DFT results

| Crystal | Space group | System | Functional | Remark | Result |
|---|---|---|---|---|---|
| trigonal Ga4SSe2Te | No. 156 | - | MACE-MPA-0+D3(BJ) (machine-learned potential) | without LO-TO splitting | ω_max(Γ) 295 cm-1 |
| CoPtCu | P3m1 | +4.5% biaxial strain in the (0001) plane, other dimensions held | DFT (PBEsol) | - | net magnetization 0.7 μ_B/atom |
| cubic CoMgO8Ti4 | No. 216 | - | DFT (PBEsol) | - | volumetric mass density 4.521 g cm⁻³; mean nearest-neighbour distance 1.965 Å; cell parameter a 8.395 Å; avg. NN distance at the Co site (4 neighbors) 1.922 Å |
| trigonal CoFeNi | No. 156 | ε_[0001] = +2%, uniaxial | PBE+D2 | - | electronic DOS in a window of about ±0.2 eV centered on the Fermi energy 1.158 states/eV per atom; Fermi-surface average of vF 2.630 10⁵ m/s; DOS spin polarization near EF -66.29 %; max. atomic spin moment ms 2.440 μB |